- CuInTiSe3 (Cmcm): r²SCAN ρλ along the worst axis 885 ×10⁻¹⁶ Ω m²